Calculated properties

Formula	Case	Method	Remark	Adsorption energy before reaction (negative if bound) [eV]
clean (111) surface of bixbyite Y2O3	ligand transfer O* + SiF4 → O-SiF3* + F*, which hands F to a top Y atom (originally bonded to 5 O), 1.94 nm² supercell	r2SCAN+rVV10	not checked against measurements	-2.46